{"formula": "Σ3 (112)[1-10] symmetric tilt grain boundary of CsCl-structured NiAl with substitutional S on Al sites", "case": "GB solute coverage = 4.98 atoms nm⁻²", "xc": "r2SCAN", "remark": "the solute changed the boundary's structure", "shortest sulfur-nickel distance [Å]": 2.12, "shortest sulfur-aluminum distance [Å]": 2.45, "QTAIM (Bader) atomic charge of the S solute [e]": -1.03, "change in grain boundary normal expansion with respect to the clean boundary [Å]": 0.09}